Calculated properties

| Crystal | Symmetry | Case | Method | Remark | Result |
|---|---|---|---|---|---|
| the reaction MoOCl4* + Al* → MoOCl3* + AlCl* on Mo(321) | - | - | harmonic transition-state theory on r2SCAN+rVV10//rev-vdW-DF2 | the same calculation in rev-vdW-DF2 missed its lab check on barriers; the path may rise further; only an estimate, as no saddle converged; further bonds break past the saddle | log10 of the forward rate constant in s⁻¹ at 200 °C, per site at unit coverages 9.4; log10 of the forward rate constant in s⁻¹ at 300 °C, per site at unit coverages 9.9; log10 of the forward rate constant in s⁻¹ at 400 °C, per site at unit coverages 10.3; lg(k_rev/s⁻¹) at 300 °C, site-normalised, unit coverages -1.6 |
| Cl at the Σ17 (410)[001] symmetric tilt grain boundary in fcc Cu | - | on Cu sites, solute coverage 3.79 atoms/nm² | PBEsol + Landauer transport | the same calculation in r2SCAN missed its lab check on pure metals' clean boundaries; the solute changed the boundary's structure; may not be converged | excess specific resistance relative to the clean boundary 0.546 fΩ m²; specific resistance 0.674 fΩ m²; average reflection probability R 43.5 %; Landauer conductance per unit area 0.6445 ×10¹⁵ S/m² |
| BuOH adsorbed on α-cristobalite SiO2(101) with 2.4 OSiMe3 and 2.4 OH per nm² | - | intact molecule, surface coverage 0.61 nm^-2 | r2SCAN+rVV10 | not checked against measurements; one of several forms of this termination | adsorption energy E_ads (negative = exothermic) -0.90 eV |
| gaseous (SiMe2OMe)2O | - | name: 1,3-dimethoxytetramethyldisiloxane | binary-encounter-Bethe (BEB) theory on Hartree-Fock orbitals with an ωB97M-V threshold | not checked against measurements | total electron-impact ionization cross section Q_ion(70 eV) 26.0 Å²; total electron-impact ionization cross section Q_ion(100 eV) 25.7 Å²; total electron-impact ionization cross section Q_ion(200 eV) 20.8 Å²; total electron-impact ionization cross section Q_ion(500 eV) 12.4 Å²; total electron-impact ionization cross section Q_ion(1000 eV) 7.54 Å² |
| individual Ru adatom at the Rh(111) B-step with triangular microfacets | - | - | transition-state theory on RPBE with PBEsol's prefactor | the same calculation in r2SCAN+rVV10 missed its lab check on barriers; the adatom is metastable, as it's lower once it enters or rearranges the surface; functionals disagree on its spin | hop frequency per pathway along the bottom of the step at 25 °C 290 s⁻¹; hop frequency per pathway along the bottom of the step at 100 °C 25000 s⁻¹; hop frequency per pathway along the bottom of the step at 250 °C 4.2e+06 s⁻¹; hop frequency per pathway along the bottom of the step at 400 °C 7.2e+07 s⁻¹ |
| amorphous InGaZnO4 quenched at 3 K/ps | - | Zn atom (bonded to 5 O; 3.35 Å from the defect) at an O vacancy holding one H (charge -1; as H on metal; the missing O was bonded to 2 In and 1 Ga; nearest metals Ga at 1.7 Å, In at 1.8 Å, In at 2.2 Å, Ga at 3.3 Å and Zn at 3.5 Å) | r2SCAN | not checked against measurements; a learned potential made the glass; it may ionize in a larger cell; metals trap two of the electrons, and in HSE06 such forms are almost never as stable as charge +1; without the cell's charged background, about 0.2 eV higher per unit of positive charge; with the core hole its sign may differ | initial-state Zn 1s core-level binding energy shift relative to the Zn average in the defect-free film 0.45 eV; initial-state zinc 1s core-electron binding energy minus that of the same atom without the defect 0.06 eV |
| coherent epitaxial Fe layer on an fcc Co(111) substrate | - | - | r2SCAN+rVV10 | - | algebraically smaller principal coherency strain vs the film's own bcc (110) (tensile positive, compressive negative) -13.2 %; algebraically larger principal epitaxial strain, with the film's own bcc (110) as the unstrained reference (tensile positive) 6.3 %; equi-biaxial in-plane strain referenced to volume-matched fcc (111) (positive = tensile) -2.6 % |
| disilicon dinitride oxide (Si2N2O) | Cmc2_1 | Ge_Si center, lowest-energy structure taken separately for each charge | r2SCAN | not checked against measurements | algebraically smallest eigenvalue of P_ij, the elastic dipole tensor, in the 0 charge state (positive if the crystal expands) 2.8 eV; second-largest principal component of the elastic dipole tensor for charge state 0 (positive if the defect expands the lattice) 3.9 eV; maximum eigenvalue of the elastic dipole tensor P_ij for q = 0 (positive = expansive) 4.4 eV |
| (111)-oriented TiN with O on every N site of the next growth layer and H attached to one of every three such O atoms | - | Br atom (bonded to Hf; accepting an H bond from O; one of 4 alike) of intact adsorbed HfBr4, adsorption density 1.08 nm⁻² | RPBE ΔSCF on r2SCAN+rVV10 geometries | not checked against measurements; an idealized termination | Br 3d5/2 core-electron binding energy shift (ΔCEBE) relative to Br bound to Hf in an isolated HfBr4 molecule once the adsorbate-free substrate's work function is added -3.73 eV |
| aqueous cleavage of the Ge-Ge bond of GeH3-GeH3 (a cluster model of germanium) by F⁻ | - | direct mechanism with no adduct intermediate, 3 additional explicit waters, etchant concentration 1 mol/L | DLPNO-CCSD(T)/CBS//B3LYP-D4 plus ωB97M-V/SMD solvation | this method missed its lab check | relative Gibbs energy of the pre-reactive complex (25 °C, separated reactants as zero) 33.4 kJ/mol; Gibbs energy of the first intermediate relative to the separated reactants (with the bond broken and a new group on the center, 25 °C) 140.7 kJ/mol; Gibbs free energy change at 25 °C from the separated reactants to the second intermediate, with the bond broken and a new group bonded to the central atom 143.1 kJ/mol; free energy of the H-transfer transition state TS3 relative to the isolated reactants at 25 °C 167.1 kJ/mol; Gibbs free energy change from the separated reactants to the product complex at 25 °C 67.7 kJ/mol |
| Ru(0001), with a full layer of H in fcc hollows | - | N atom (bonded to 2 H and N) of intact adsorbed N2H4, coverage 0.99 per nm² | RPBE ΔSCF on r2SCAN+rVV10 geometries | not checked against measurements | work-function-corrected N 1s BE shift (adsorbate-free surface Φ added) relative to N bonded to 2 H and N in gas-phase N2H4 -1.31 eV |
| bare Ge(100), with buckled dimers (p(2×2)) | - | Ge2H6 adsorbed, 1.28 nm² cell | transition-state theory on r2SCAN+rVV10 | - | E_a(molecular desorption, 250 °C) in the Arrhenius rate law 0.53 eV; log10 of the attempt frequency for molecular desorption in s⁻¹ at 250 °C 16.0; log10 of the rate coefficient for molecular desorption in s⁻¹ at 150 °C 9.6; log10 of the rate coefficient for molecular desorption in s⁻¹ at 250 °C 10.9; log10 of the rate coefficient for molecular desorption in s⁻¹ at 350 °C 11.7; log10 of the rate coefficient for molecular desorption in s⁻¹ at 450 °C 12.2 |